DFT results

| Formula | Case | Method | Remark | Result |
|---|---|---|---|---|
| (Al, Sc)-codoped HfO2 in the antipolar Pbca structure (6.25% and 6.25% cation substitution, respectively, with compensating vacancies at 3.12% of O sites) | unstressed, disorder represented by a single Hf28Al2Sc2O62 quasirandom cell | r2SCAN+rVV10 | - | effective coordination number of Al 5.4; mean bond length of Al 1.929 Å; effective coordination number of Hf 6.6; mean bond length of Hf 2.121 Å; effective coordination number of Sc 6.0; mean bond length of Sc 2.142 Å |
| antipolar orthorhombic (Pbca) Hf0.5Zr0.5O2 with Al on 6.25% of the cation sites and compensating vacancies on 1.56% of the O sites | stress-free, one quasi-random Hf15Zr15Al2O63 cell | r2SCAN+rVV10 | - | effective coordination number of Al 4.8; mean bond length of Al 1.907 Å; effective coordination number of Hf 6.8; mean bond length of Hf 2.131 Å; effective coordination number of Zr 6.6; mean bond length of Zr 2.140 Å |
| Ca/Zr co-doped rocksalt AlN with 16.7% Ca and 16.7% Zr on the cation sites | unstressed, disorder represented by a single Al32Ca8Zr8N48 quasirandom cell | r2SCAN+rVV10 | - | effective coordination number of Al 4.9; mean bond length of Al 2.020 Å; effective coordination number of Zr 5.7; mean bond length of Zr 2.192 Å; effective coordination number of Ca 5.7; mean bond length of Ca 2.331 Å |
| cubic rocksalt (B1) AlN with 25% indium substitution on the cation sublattice | unstressed, disorder represented by a single Al36In12N48 quasirandom cell | r2SCAN+rVV10 | - | effective coordination number of Al 5.7; mean bond length of Al 2.059 Å; effective coordination number of In 5.9; mean bond length of In 2.209 Å; effective coordination number of N 5.6; mean bond length of N 2.087 Å |
| cubic rocksalt (B1) Al0.83Sc0.17N with 2.08% yttrium substitution on the cation sublattice | unstressed, disorder represented by a single Al39Sc8YN48 quasirandom cell | r2SCAN+rVV10 | - | effective coordination number of Al 5.9; mean bond length of Al 2.051 Å; effective coordination number of Sc 5.9; mean bond length of Sc 2.143 Å; effective coordination number of Y 5.9; mean bond length of Y 2.199 Å |
| tetragonal P42/nmc phase of HfO2 with Al (6.25% of cation sites) and Ce (3.12% of cation sites), charge-balanced by vacancies on 1.56% of the O sublattice | unstressed, disorder represented by a single Hf29Al2CeO63 quasirandom cell | r2SCAN+rVV10 | the tetragonal cell is distorted, and is tetragonal only on average | effective coordination number of Al 4.0; mean bond length of Al 1.790 Å; effective coordination number of Hf 6.5; mean bond length of Hf 2.126 Å; effective coordination number of Ce 7.1; mean bond length of Ce 2.286 Å |
| rock salt AlN with Mg on 4.17% of the cation sites and V on 2.08% of the cation sites | stress-free, one quasi-random Al45Mg2VN48 cell | r2SCAN+rVV10 | - | effective coordination number of Al 6.0; mean bond length of Al 2.019 Å; effective coordination number of V 5.7; mean bond length of V 1.974 Å; effective coordination number of Mg 6.0; mean bond length of Mg 2.106 Å |
| layered hexagonal AlN doped with 33.3 cat% Sc, held flat | εxx = εyy = +1% referred to the wurtzite phase's (0001) plane, one SQS realization, Al32Sc16N48 | r2SCAN+rVV10 | - | effective coordination number of Al 3.8; mean bond length of Al 1.888 Å; effective coordination number of Sc 4.5; mean bond length of Sc 2.059 Å; effective coordination number of N 3.9; mean bond length of N 1.935 Å |